Within r2SCAN+rVV10, one platinum atom on free-standing monolayer 1H-MoTe<sub>2</sub> with oxygen in place of one tellurium of the upper face (adsorption site on approach from below) (remark: this method missed its lab check) is found to have a Δz from the sheet mid-plane (positive upward) of -2.86 Å. single Na atom on unsupported 1H-phase WSe<sub>2</sub> monolayer with a W vacancy and three of the Se atoms bonded to it also missing, cut from the upper face (as adsorbed, incident from above) was studied in r2SCAN+rVV10 (remark: this method missed its lab check), where its Δz from the sheet mid-plane (positive upward) equals 2.51 Å.